According to HISS, the (010) surface of Pt5NiGe3 (Amm2) (17.3 Å film) has a density of states within about 0.2 eV of the Fermi level of 0.156 states/eV per atom.
According to DFT-LDA, TiCoSn (10-10) (P63/mmc, hexagonal) (11.4 Å thin film) has a density of states within about 0.2 eV of the Fermi level of 1.179 states/eV per atom.
According to WC, SnBiSe3 (010) (P21/m, monoclinic) (6.0 Å thin film) has a density of states within about 0.2 eV of the Fermi level of 0.329 states/eV per atom.
At the r2SCAN+SOC level, a sheet of NbTi2Sn2S10 (C2/m, monoclinic) (2L) (remark: doubtful: the cells may differ in a second way, such as a distortion that only some of them made, so their differences needn't come from the stated change) shows a density of states within about 0.2 eV of the Fermi level of 0.158 states/eV per atom.
At the HSE06 hybrid DFT level, the (110) surface of HfZr2TiN4 (P4mm) (11.2 Å film) shows a density of states within about 0.2 eV of the Fermi level of 0.315 states/eV per atom.
According to r2SCAN+SOC, HfIrSn (110) (F-43m, cubic) (6.7 Å thin film) has a density of states within about 0.2 eV of the Fermi level of 0.883 states/eV per atom.
At the DFT (PBEsol) level, Ti2Ge (P4/nmm, tetragonal) shows a density of states within about 0.2 eV of the Fermi level of 0.873 states/eV per atom.
At the r2SCAN+D3(BJ)+SOC level, the (11-20) surface of AgAuPdSn (P3m1) (9.2 Å film) shows a density of states within about 0.2 eV of the Fermi level of 0.348 states/eV per atom.
At the r2SCAN meta-GGA level, a (0001) film of Ta5Mo2 (~13 Å thick ({111} of the parent cubic lattice), outermost Ta replaced by Nb) shows a density of states within about 0.2 eV of the Fermi level of 1.121 states/eV per atom.
At the r2SCAN meta-GGA level, Mg2Pd2In3 (100) (C2/m, monoclinic) (4.6 Å thin film) (remark: doubtful) shows a density of states within about 0.2 eV of the Fermi level of 0.516 states/eV per atom.
At the HSE06 hybrid DFT level, the (110) surface of MgZrNi2 (Fm-3m) (4.4 Å film) shows a density of states within about 0.2 eV of the Fermi level of 0.498 states/eV per atom.
According to vdW-DF-cx, a (110) film of MoIr (~10 Å thick ({100} of the parent cubic lattice), outermost Ir replaced by Co) has a density of states within about 0.2 eV of the Fermi level of 1.091 states/eV per atom and a spin polarisation near the Fermi level of -14.66 %.
At the N12 level, UCuSb2 (P4/nmm) shows a density of states within about 0.2 eV of the Fermi level of 1.564 states/eV per atom, a spin polarisation near the Fermi level of 81.99 % and a largest spin moment on one atom of 2.310 μB.
At the DFT (PBEsol) level, TaNiSi (P-62m, hexagonal) shows a density of states within about 0.2 eV of the Fermi level of 0.750 states/eV per atom, a shear modulus (Hill average) of 120.9 GPa, a Young's modulus (Hill average) of 308.4 GPa, an elastic constant C11 of 369.5 GPa, an elastic constant C12 of 145.5 GPa and an elastic constant C13 of 172.2 GPa.
According to DFT (PBEsol), BaPtAl2 (11-20) (R3m, rhombohedral) (10.9 Å thin film) (remark: doubtful) has a density of states within about 0.2 eV of the Fermi level of 0.636 states/eV per atom.
At the DFT (PBEsol) level, the (10-10) surface of MgLaPd (P-62m) (19.8 Å film) shows a density of states within about 0.2 eV of the Fermi level of 0.831 states/eV per atom.
According to r2SCAN+SOC, a (111) film of NbW (≈7 Å thick, Nb → V substitution at the outermost Nb sites) has a density of states within about 0.2 eV of the Fermi level of 0.789 states/eV per atom, a largest spin moment on one atom of 1.944 μB and a largest orbital moment on one atom, in size of 0.146 μB.
At the r2SCAN+SOC level, Zr3Pt2PdZn3 (10-10) (P-62m, hexagonal) (18.6 Å thin film) shows a density of states within about 0.2 eV of the Fermi level of 0.617 states/eV per atom.
At the r2SCAN meta-GGA level, Mn2Ga2Sn (10-10) (P-3m1, trigonal) (3.8 Å thin film) shows a density of states within about 0.2 eV of the Fermi level of 0.488 states/eV per atom, a spin polarisation near the Fermi level of 14.32 % and a largest spin moment on one atom of 4.008 μB.
According to r2SCAN meta-GGA, Ir2Rh (100) (I4/mmm, tetragonal) (4.0 Å thin film) (remark: doubtful) has a density of states within about 0.2 eV of the Fermi level of 1.756 states/eV per atom.
According to r2SCAN meta-GGA, a (100) film of BaPt4Si4 (~13 Å thick, indexed on the ordered crystal's axes, outermost Pt replaced by Ir) (remark: doubtful) has a density of states within about 0.2 eV of the Fermi level of 0.310 states/eV per atom.
At the AM05 level, a (11-20) film of Co3Cu (about 7 Å thick ({110} on the underlying cubic axes), with Pd for the outermost Cu) shows a density of states within about 0.2 eV of the Fermi level of 1.042 states/eV per atom, a spin polarisation near the Fermi level of -74.90 % and a largest spin moment on one atom of 1.874 μB.
According to r2SCAN+SOC, ScHfSn (100) (P4/nmm, tetragonal) (8.4 Å thin film) has a density of states within about 0.2 eV of the Fermi level of 0.959 states/eV per atom.
At the HSE06 hybrid DFT level, a (010) film of TiNb3Ga2 (about 13 Å thick (on the ordered crystal's own axes)) shows a density of states within about 0.2 eV of the Fermi level of 0.717 states/eV per atom.